GGA-PBEsol gives TaRb₂Cl₃F in Immm, orthorhombic a calculated bandgap of 0.0 eV.